monoclinic Mg₄In₂AsPN₈ (Pm, no. 6) by PET-OMat-S (machine-learned potential) => aggregate shear-wave velocity V_S 4.088 km s⁻¹, elastic-constant Debye temperature T_D 580.1 K
monoclinic Ag₃CdHg₂P₃S₁₂ (C2, no. 5) by DFT (PBEsol) => formation enthalpy -0.3 eV/atom
monoclinic K₂HOBr(100) surface (P2₁/m, no. 11), 19.0-Å-thick slab by r2SCAN meta-GGA => IP 4.7 eV
monoclinic ordered W₀.₅Mo₀.₅STe (Pm, no. 6), nanosheet, 2 ML by rVV10 (remark: doubtful) => electron affinity (EA) 5.2 eV
tetragonal Mg₂FeRh₄Ge (P4/mmm, no. 123), neutral Fe monovacancy (VFe), 32-atom supercell by PBEsol+DMFT => largest long-lived d-shell local moment in the paramagnetic state 3.019 μB, largest instantaneous d-electron local moment 3.145 μB
monoclinic ordered Sb₂PTe₀.₅S₁.₅ (Cm, no. 8) by r2SCAN+D3(BJ) (remark: doubtful: the gap is so narrow that the bands may be inverted) => average electron effective mass 0.13 m0
ScTiNi5Pd (P4/mmm) by DFT (PBEsol) => electronic density of states near the Fermi level (within about 0.4 eV) 0.792 states/eV per atom, formation energy referenced to the P4/mmm phases of ScTiPd₆ and ScTiNi₆ 39.27 meV/atom
hexagonal Hf₄AuSnN₂ (P6̄m2, no. 187) by DFT (PBEsol) => formation enthalpy -1.2 eV/atom
Pt2NiGa (P4/mmm), neutral Pt vacancy, 32-atom cell, from the pure elements by r2SCAN meta-GGA => energy of formation 1.6 eV
orthorhombic Nb₂PtRh₅ (Fmm2, no. 42), pair in the close arrangement by AM05 (remark: doubtful: the average over energy may be far from the value at the Fermi level itself, and can even change the other way) => electronic density of states near the Fermi level (within about 0.4 eV) 0.607 states/eV per atom
hexagonal palladium monotelluride, As incorporated on the Te sublattice (AsTe), site fraction 1/24 by HSE06 hybrid DFT (remark: doubtful) => electronic density of states near the Fermi level (within about 0.4 eV) 0.340 states/eV per atom
monoclinic IrNiSe₄ (C2/m, no. 12), Cl incorporated on the Se sublattice (ClSe) (next to 2 Ir and 1 Ni), site fraction 1/24 by HSE06+D3(BJ) => electronic density of states near the Fermi level (within about 0.4 eV) 0.242 states/eV per atom
trigonal AlBN₂ (P3m1, no. 156), Ge incorporated on the B sublattice (GeB), site fraction 1/9 by r2SCAN meta-GGA => total spin moment per cell 0.999 μB, maximum local spin moment 0.195 μB
hexagonal iridium monoboride (P6̄m2, no. 187) by HSE06 hybrid DFT => electronic density of states near the Fermi level (within about 0.2 eV) 0.286 states/eV per atom, Fermi velocity averaged over the Fermi surface 5.609 10⁵ m/s
orthorhombic Ni₁₀InSn₅ (Immm, no. 71) by PET-OMat-S (machine-learned potential) => Hill-averaged shear modulus G_H 32.47 GPa, Hill-averaged Young's modulus 90.12 GPa, max. Γ phonon freq. (computed cell) 255.6 cm⁻¹, Poisson's ratio ν_H in the Hill approximation 0.388, aggregate compressional wave velocity V_P 4.364 km s⁻¹, aggregate shear-wave velocity V_S 1.868 km s⁻¹
hexagonal MnCoGe(101̄0) surface (P6₃/mmc, no. 194), 13.9-Å-thick slab by HSE06 hybrid DFT => electronic density of states near the Fermi level (within about 0.2 eV) 0.317 states/eV per atom, spin polarization around the Fermi energy -2.96 %, maximum local spin moment 3.828 μB
spinel CdRh₂O₄ by r2SCAN meta-GGA => lattice parameter a 8.815 Å; vs measured: a = 8.781 Å (spinel)
tetragonal ScCu₂Si₂ (I4/mmm, no. 139), neutral Si monovacancy (VSi), 25-atom supercell by mBEEF => electronic density of states near the Fermi level (within about 0.4 eV) 0.312 states/eV per atom
tetragonal FeRhCo₂(100) surface (I4̄m2, no. 119), 7.2-Å-thick slab by r2SCAN meta-GGA => mean NN distance 2.519 Å, height difference between the highest and lowest nuclei in the film 5.494 Å, shortest interatomic distance d_min 2.502 Å
MgRh2PdB (P4/mmm), neutral Mg-on-Rh antisite, 30-atom cell by rev-vdW-DF2 => electronic density of states near the Fermi level (within about 0.4 eV) 0.601 states/eV per atom
tetragonal BaPtGa (P4/nmm, no. 129) by r2SCAN meta-GGA => cell volume per atom 25 Å3/atom
orthorhombic SnSi₃C (Imm2, no. 44) by r2SCAN+SOC => electronic density of states near the Fermi level (within about 0.2 eV) 0.058 states/eV per atom
Ca3Mg2Cu2P4 (P-3m1), neutral Ca vacancy (9-fold site), 33-atom cell by DFT (PBEsol) => computed largest eigenvalue gap in the neighborhood of the Fermi level 0.389 eV, computed electronic gap between occupied and empty levels 0.000 eV
monoclinic ordered In₀.₇₅Ga₀.₂₅S (P2/m, no. 10), Te incorporated on the S sublattice (TeS) (site 1 of 4), site fraction 1/16 by N12 (remark: doubtful: it includes the strain energy of another functional's geometry) => substitutional energy 0.7 eV